First-principles data

the reaction Ru(Me-amd)2* + H* → Ru(Me-amd)* + HMe-amd* on Ru(0001), HMe-amd: N,N'-dimethylacetamidine, Me-amd: N,N'-dimethylacetamidinate
functional: optB88-vdW//rev-vdW-DF2
remark: this method puts whole depositions too far uphill
reaction energy (each species adsorbed separately): 0.39 eV

aqueous equilibrium [Fe(H2O)6]³⁺ + C6H5O7³⁻ ⇌ [Fe(C6H5O7)(H2O)3] + 3 H2O, ligand, in any protonation state: citrate
functional: r2SCAN-D4/SMD//B3LYP-D4 with 12 explicit outer waters
remark: the same calculation in ωB97M-V/SMD missed its lab check; the method's mean absolute error on like measurements is 1.9 log units
log10 of the binding constant at 25 °C: 19.4

gas-phase reaction cyclo[CH(SiCl3)CHCHCHCH] → cyclo[C(SiCl3)CHCHCHCH] + H
functional: CCSD(T)//PBE0-D3(BJ)
remark: not checked against measurements
reaction enthalpy at 298 K: 349.0 kJ/mol

gas-phase ion-pair formation e⁻ + HfCpH2 → HfCpH⁺ + H⁻ + e⁻
functional: PBE0-D3(BJ)//ωB97X-D3(BJ)
remark: not checked against measurements
thermochemical threshold energy at 0 K: 8.57 eV

bare Si(100), with buckled dimers (p(2×2))
functional: r2SCAN+rVV10
remark: a thin slab's edges, which may be those of its other face
valence band maximum relative to the vacuum level: -5.36 eV
conduction band minimum relative to the vacuum level: -4.98 eV

4H-SiC (P63mc, No. 186), defect pair of a vacant Si site and the H interstitial, 4H polytype, charge 0, spin 3/2, on the hexagonal site of Si, about C3v symmetry, nucleus: Si with 4 C at 1.88 to 1.89 Å, 4.61 Å from the atom with the most spin, mean of 3 alike
functional: r2SCAN on HSE06 geometries
remark: a state with opposed spins is lower; not HSE06's ground state
net spin on the atom (in its Voronoi cell): 0.007 electrons

amorphous phase of As2Se3, reaction As-Se + H2O → As-OH + H-Se of one molecule with one As-Se bond, mean over 3 typical bonds
functional: rev-vdW-DF2 on r2SCAN+rVV10 geometries
remark: barely checked against measurements; a learned potential made the glass; probably about 0.2 eV too low, to judge by coupled cluster on molecules; at some sites the attacked bond doesn't fully break
transition-state energy (relative to the free gas and the empty glass): 1.20 eV
activation barrier (from the molecule's lowest state beside the bond): 1.43 eV

Al-terminated θ-CuAl2(110) with 8.0 F atoms per nm², deposited at random and annealed, mean of 2 samples, cut with its top layer 1.35 Å above the next (Al) layer, termination variant 1, 163 Å² surface cell
functional: r2SCAN + Boltzmann transport
remark: this method missed its lab check on pure metals
diffuseness 1 - p of electron scattering (share of drift momentum lost, 0 if specular): 0.710
added resistivity times thickness per surface of a thick film (averaged over current directions): 9.29 μΩ cm nm
added resistivity times thickness per surface of a thick film (current along [001]): 8.44 μΩ cm nm
added resistivity times thickness per surface of a thick film (current along [1-10]): 10.15 μΩ cm nm

amorphous InGaZnO4, O atom (neighbours Ga at 1.85 Å (which has 4 O), Ga at 1.89 Å (4 O), Zn at 1.93 Å (4 O); 3.27 Å from the defect) at an O vacancy (charge +2; the missing O was bonded to 2 In and 1 Zn; nearest metals In at 2.2 Å, Ga at 2.4 Å, Zn at 2.7 Å, Ga at 3.0 Å and In at 3.0 Å), 1 eV broadening, energy scale calibrated to ZnO's measured peak
functional: r2SCAN with half a core hole
remark: such values missed their lab check; a learned potential made the glass
onset of the O K-edge absorption (where the cross-section reaches 0.25 Mb): 533.13 eV
centroid of the O K-edge absorption (over 528 to 548 eV): 539.07 eV
peak energy of the O K-edge absorption (the only peak): 537.6 eV

vapor-phase ligand metathesis of Zn(CH3)2 with SiH2Cl2 giving Zn(CH3)Cl and SiH2ClCH3
functional: ωB97X-D3(BJ)
Zn-Cl distance (new bond in the first product): 2.11 Å
Zn-Cl Mayer bond order (new bond in the first product): 1.02
Hirshfeld charge on the Zn in the first product: 0.51 e
Si-C distance (new bond in the second product): 1.86 Å
Si-C Mayer bond order (new bond in the second product): 1.13
Hirshfeld charge on the Si in the second product: 0.35 e

N_O point defect in R3c LiNbO3, located at the 180° domain wall with wall plane (11-20), the Y wall, charge -1, defect at (0.25, 0.625, 0.875) of the non-polar parent's rhombohedral cell, one defect per 82 Å² of wall
functional: r2SCAN on r2SCAN+rVV10 geometries
remark: not checked against measurements
barrier for the same area of wall without the defect: 0.214 eV

Cl_O defect in a-In-Ga-Zn-O with a cation ratio of In:Ga:Zn = 1:3:6, at an O site originally bonded to Ga at 1.83 Å, Zn at 1.94 Å, Zn at 1.94 Å, Zn at 2.40 Å
functional: r2SCAN meta-GGA
remark: a learned potential made the glass; not checked against measurements; one site in one model; includes a lasting rearrangement of the glass
transition level below conduction band (+1/-1): -0.86 eV

S-decorated Σ9 (221)[1-10] symmetric tilt grain boundary in fcc Ir, substituting for Ir, 4.51 solute atoms per nm²
functional: PBEsol + Landauer transport
remark: the same calculation in r2SCAN missed its lab check on pure metals' clean boundaries; may not be converged
specific resistance added to the clean boundary's: 0.162 fΩ m²
specific resistance: 0.772 fΩ m²
mean electron reflection probability: 60.4 %
Landauer conductance per area: 0.7821 ×10¹⁵ S/m²

hydroxylated α-Al2O3(0001) (15.3 bridging OH/nm²), surface O atom (bonded to H and Al, and to Ta of the adsorbate; donating an H bond to O; 0.8 Å above the adsorbate-free surface's top heavy atom) beside intact adsorbed TaCl5, coverage 0.73 per nm²
functional: r2SCAN ΔSCF on r2SCAN+rVV10 geometries
remark: its lab check passed, but had no case like this; a bond of the surface opens
core-level O 1s binding energy (from the vacuum level of the adsorbate-free surface, calibrated to one measured line): 535.85 eV
core-level O 1s binding-energy shift (relative to the substrate's own line): 1.61 eV
initial-state part of the O 1s shift (relative to the substrate's own line): 1.96 eV
final-state (screening) part of the O 1s shift (relative to the substrate's own line): -0.35 eV

Ta-terminated CuAl2-type Ta2Si(101) with a flat, clean surface, cut with its top layer 0.34 Å above the next (Si) layer, primitive surface cell
functional: r2SCAN meta-GGA
remark: not checked against measurements
fraction of electrons reflected into another band: 0.21

α-cristobalite SiO2(101) surface with 4.9 single silanol groups per nm², band of the bend of OH bonded to Mo and Si (one mode per cell) at the reacting site after the step Mo(CO)6 → Mo(CO)5* + CO, 1.6 nm² cell
functional: r2SCAN+rVV10
remark: not checked against measurements; the product may have lower forms
infrared intensity (per cell, field normal to the surface): 49 km/mol

single F atom inserted into amorphous Ti37Al27C36, in one cell, at the most stable site, with nearby atoms Ti 2.06, Ti 2.16, Ti 2.22, Ti 2.31 Å away
functional: r2SCAN meta-GGA
remark: a most stable site has a host atom moved to another place, and a lower one may have been missed; a learned potential made the glass
Bader charge of F: -0.85 e
rough partial volume of F: 11.1 Å³
largest displacement of a host atom (one of C): 2.55 Å

amorphous gallium-zinc oxide (2:1 Ga:Zn), O atom (bonded to 2 Ga and 1 Zn at 1.83 to 1.98 Å) (the lower in coupling of 2 such), defect-free, quenched sample 2
functional: r2SCAN with semicore states
remark: such values missed their lab check; a learned potential made the glass
quadrupole coupling C_Q of ¹⁷O: 4.58 MHz

germanium (100)-(2×1) with a single chlorine on each dimer atom, etch step Cl2(g) → Cl (held as an anion, near the surface but with no covalent bond to it) + Cl (on the site's own Ge and its neighbour Ge), with the surface's Ge-Ge parted (the first reaction of Cl2 near the Ge-Ge back bond of (*Ge)2(*GeCl)GeCl), 1.28 nm² cell
functional: r2SCAN+rVV10
remark: not checked against measurements
adsorption energy before reaction (negative if bound): -0.19 eV
reaction energy (from the separated reactants to the product): -0.20 eV

F at the Σ3 (112)[1-10] symmetric tilt grain boundary in fcc Rh, substituting for Rh, 2.83 solute atoms per nm²
functional: r2SCAN + Landauer transport
remark: this method missed its lab check on pure metals' clean boundaries; may not be converged
specific resistance added to the clean boundary's: 0.118 fΩ m²
specific resistance: 0.486 fΩ m²
mean electron reflection probability: 52.9 %
Landauer conductance per area: 1.089 ×10¹⁵ S/m²

lone silver (Ag) atom on free-standing pristine monolayer 1H-WSe2, lattice stretched 6% in both in-plane directions
functional: HSE06+rVV10 on r2SCAN+rVV10 geometries
remark: the same calculation in r2SCAN+rVV10 missed its lab check; may not be converged
binding energy (at its deepest site, against the free atom, positive if bound): 0.88 eV
energy relative to the free atom (at the transition state for passing through): 0.93 eV

gas-phase reaction SiMe3(OiPr) → SiHMe3 + Me2CO
functional: PBE0-D3(BJ)
magnitude of the transition state's imaginary frequency: 528 cm-1
C-H distance in the transition state (breaking bond): 1.429 Å
Si-O distance in the transition state (breaking bond): 2.175 Å
Si-H distance in the transition state (forming bond): 1.617 Å

substrate-free HfO2 film 8 cation layers thick, cut parallel to the (110) plane of the monoclinic P21/c crystal, with 1 × (O replaced by NH) on each face per 38 Å² cell
functional: one-shot HSE06 on r2SCAN+rVV10 orbitals and geometries
remark: not checked against measurements; sensitive to the arrangement of H; the k-mesh can miss a band edge
ionisation energy (mean of both faces): 6.13 eV
electron affinity (mean of both faces): 1.25 eV
calculated band gap (counting any surface states): 4.88 eV

bare Cu(111) slab, reaction Hf(NMe2)4 → Hf(NMe2)3* + NMe2* (Hf(NMe2)4 = tetrakis(dimethylamido)hafnium) at a full inhibitor layer of methanesulfonic acid (bound by MeSO3H → CH3SO3* + ½ H2; 5.4 per nm²), 1.48 nm² cell, gas at 10 Pa
functional: transition-state theory on r2SCAN+rVV10
remark: not checked against measurements; a by-product's leaving isn't counted; a lower path may exist; other bonds change too; the inhibitors move aside, over an unknown barrier; the product can fall back, so it assumes a further step that takes 1 s; the reference layer relaxed to a lower form; with estimated vibrations
log10 of the net rate per site in s⁻¹, ignoring competing reactions (150 °C): -18.5
log10 of the net rate per site in s⁻¹, ignoring competing reactions (250 °C): -18.5
log10 of the net rate per site in s⁻¹, ignoring competing reactions (350 °C): -18.5

Ge–Si bond cleavage in GeH2(SiH3)-SiH3 (a cluster model of SiGe) by OH⁻ in aqueous solution, 3 further explicit waters, etchant at 1 mol/L, direct path with no adduct
functional: ωB97M-V/C-PCM//B3LYP-D4
remark: this method missed its lab check
Gibbs energy of the reactant complex relative to the separated reactants (25 °C): 43.5 kJ/mol
Gibbs energy of the intermediate relative to the separated reactants (with the bond broken and a new group on the center, 25 °C): 101.5 kJ/mol
Gibbs energy of the second transition state relative to the separated reactants (H transfer, 25 °C): 114.1 kJ/mol
Gibbs energy of the product complex relative to the separated reactants (25 °C): 30.2 kJ/mol

acidic Al–As hydrolysis (cluster: AlCl2(H2O)-AsH2, model for: AlAs, etchant: aq. H3O⁺), 3 further explicit waters, etchant at 1 mol/L, hydrolysis
functional: LC-ωPBE-D3(BJ)/SMD//B3LYP-D4
remark: this method missed its lab check; the metal has fewer neighbors than in many solids, so may react far more easily than its film; the metal may hold too few waters; ωB97M-V's barriers on metals are below measured ones
Gibbs energy barrier at 25 °C (largest rise from the reactants or any minimum reached first): 34.0 kJ/mol
log10 of the Eyring rate per bond in s⁻¹ (25 °C, 1 mol/L of etchant): 6.8

amorphous TiO2 with 4.1 OH/nm², reaction O-H* + Ru(C6H6)(chd) → O-Ru(C6H6)(chd·H)* (Ru(C6H6)(chd) = (benzene)(1,3-cyclohexadiene)ruthenium), 1.46 nm² cell, gas at 10 Pa
functional: transition-state theory on HSE06-D3(BJ)//r2SCAN+rVV10
remark: r2SCAN+rVV10 missed its lab check on sticking probabilities; a lower path may exist; one patch of a glass that a learned potential made; the product can fall back, so it assumes a further step that takes 1 s
log10 of the net rate per site in s⁻¹, ignoring competing reactions (150 °C): 0.6
log10 of the net rate per site in s⁻¹, ignoring competing reactions (250 °C): -2.0
log10 of the net rate per site in s⁻¹, ignoring competing reactions (350 °C): -4.2
log10 of the net rate per site in s⁻¹, ignoring competing reactions (450 °C): -5.8

shorted metal-ferroelectric-metal structure of Pca2_1 Hf0.5Zr0.5O2(001) with Mo(110) as top and bottom electrodes, 8 cation planes thick, ordered alloy, bcc Mo strained to fit the film, single domain, polarization counted from cubic fluorite, with Si in place of all the outermost cations at its top interface, polarized away from the top interface
functional: RPBE on r2SCAN+rVV10 geometries
remark: the same calculation in HSE06 missed its lab check
electron barrier (interface that the polarization points away from): 1.32 eV
electron barrier (interface that the polarization points toward): 1.30 eV
hole barrier (interface that the polarization points away from): 2.88 eV
hole barrier (interface that the polarization points toward): 2.89 eV

amorphous phase of In-Ga-Zn-O with 2:2:1 cation stoichiometry, In atom (bonded to 5 O at 2.00 to 2.29 Å), defect-free, quenched sample 7
functional: r2SCAN meta-GGA
remark: such values missed their lab check, which had only other elements; a learned potential made the glass
quadrupole coupling C_Q of ¹¹⁵In: -403 MHz
field-gradient asymmetry η: 0.35

aqueous cleavage of the Si-O bond of SiH2(OH)-OSiH3 (a cluster model of hydrogen silsesquioxane) by acid hydrolysis with H3O⁺, 3 further explicit waters, etchant at 1 mol/L, associative path
functional: LC-ωPBE-D3(BJ)/SMD//B3LYP-D4
remark: this method missed its lab check; probably too high, as the hydronium must stay beside the bond
Gibbs energy barrier at 25 °C (largest rise from the reactants or any minimum reached first): 79.2 kJ/mol
log10 of the Eyring rate per bond in s⁻¹ (25 °C, 1 mol/L of etchant): -1.1

cubic GaAs (F-43m, No. 216), Ga-site Cu at the 30° As-core Shockley partial, Burgers vector 1/6⟨112⟩, line along ⟨110⟩, glide plane (111), core structure: glide set, with its core atoms paired along the line, one defect per 16.0 Å of line
functional: HSE06 on r2SCAN geometries
remark: the same calculation in r2SCAN missed its lab check in Si; includes the potential of a charged line, which depends on the cell
binding energy to the dislocation (positive if they attract, charge -2): 0.69 eV
binding energy to the dislocation (positive if they attract, charge -1): 0.88 eV

gaseous TeHBr, name: bromohydridotellurium
functional: binary-encounter-Bethe (BEB) theory on Hartree-Fock orbitals with an ωB97M-V threshold
remark: not checked against measurements
peak total electron-impact ionization cross section: 9.66 Å²
electron energy at the peak of the ionization cross section: 56 eV